formula, system, theory, remark, result
silver substituted for nickel at the (110) twin boundary in MnP-structured NiSi, 1.47 solute atoms per nm², PBEsol + Landauer transport, the same calculation in r2SCAN missed its lab check on pure metals' clean boundaries; may not be converged, specific resistance added to the clean boundary's 0.030 fΩ m²; specific resistance 1.18 fΩ m²; mean electron reflection probability 42.1 %; Landauer conductance per area 0.3571 ×10¹⁵ S/m²
Si substitutionals on Ti sites at the (131) TB in C54 TiSi2, "1.37 solute atoms per nm², with a the shortest axis and c the longest", PBEsol + Landauer transport, the same calculation in r2SCAN missed its lab check on pure metals' clean boundaries; may not be converged, specific resistance added to the clean boundary's -0.13 fΩ m²; specific resistance 1.79 fΩ m²; mean electron reflection probability 52.8 %; Landauer conductance per area 0.2946 ×10¹⁵ S/m²
N atom in an interstitial site of the asymmetric 70° (10 -6 -4 1)/(8 -6 -2 -9) GB in hcp Ru, "site ranked 3 of 130 from the most stable by a learned potential, 0.99 solute atoms per nm²", PBEsol + Landauer transport, the same calculation in r2SCAN missed its lab check on pure metals' clean boundaries, specific resistance added to the clean boundary's 0.030 fΩ m²; specific resistance 0.793 fΩ m²; mean electron reflection probability (incident from the (10 -6 -4 1) grain) 52.6 %; mean electron reflection probability (incident from the (8 -6 -2 -9) grain) 58.3 %; Landauer conductance per area 0.6996 ×10¹⁵ S/m²
B at the symmetric Σ9 (221)[1-10] tilt GB in Ir (fcc), "interstitial, 2.25 solute atoms per nm²", PBEsol+SOC + Landauer transport, the same calculation in r2SCAN missed its lab check on pure metals' clean boundaries; may not be converged, specific resistance added to the clean boundary's 0.025 fΩ m²; specific resistance 0.697 fΩ m²; mean electron reflection probability 56.6 %; Landauer conductance per area 0.8124 ×10¹⁵ S/m²
Mg at the symmetric Σ9 (114)[1-10] tilt GB in Mo (bcc), "substituting for Mo, 2.37 solute atoms per nm²", PBEsol + Landauer transport, the same calculation in r2SCAN missed its lab check on pure metals' clean boundaries; may not be converged, specific resistance added to the clean boundary's 0.024 fΩ m²; specific resistance 0.863 fΩ m²; mean electron reflection probability 52.2 %; Landauer conductance per area 0.6051 ×10¹⁵ S/m²
P solute at the fcc Cu Σ5 (001) twist boundary, "substituting for Cu, 1.56 solute atoms per nm²", r2SCAN + Landauer transport, this method missed its lab check on pure metals' clean boundaries; the solute changed the boundary's structure; may not be converged, specific resistance added to the clean boundary's 0.15 fΩ m²; specific resistance 0.309 fΩ m²; mean electron reflection probability 25.5 %; Landauer conductance per area 0.8250 ×10¹⁵ S/m²
W substituting for Ru at the Σ3 (112)[1-10] symmetric tilt grain boundary in CsCl-type RuAl, 2.29 solute atoms per nm², PBEsol + Landauer transport, the same calculation in r2SCAN missed its lab check on pure metals' clean boundaries; may not be converged, specific resistance added to the clean boundary's 0.351 fΩ m²; specific resistance 0.974 fΩ m²; mean electron reflection probability 57.1 %; Landauer conductance per area 0.5865 ×10¹⁵ S/m²
"fluorine at a Σ5 coincidence-site-lattice symmetric tilt boundary in fcc Rh, (210) plane and [001] tilt axis", "interstitial, 3.1 solute atoms per nm²", LAK + Landauer transport, the same calculation in r2SCAN missed its lab check on pure metals' clean boundaries; the solute changed the boundary's structure, specific resistance added to the clean boundary's 0.182 fΩ m²; specific resistance 0.484 fΩ m²; mean electron reflection probability 53.4 %; Landauer conductance per area 1.103 ×10¹⁵ S/m²
Mn substituting for Al at the (211) twin boundary in θ-CuAl2, 1.36 solute atoms per nm², LDA + Landauer transport, the same calculation in r2SCAN missed its lab check on pure metals' clean boundaries; may include another fault beside the boundary; what a magnetic solute adds depends strongly on the functional; may not be converged, specific resistance added to the clean boundary's 0.13 fΩ m²; specific resistance 0.980 fΩ m²; mean electron reflection probability 49.5 %; Landauer conductance per area 0.5051 ×10¹⁵ S/m²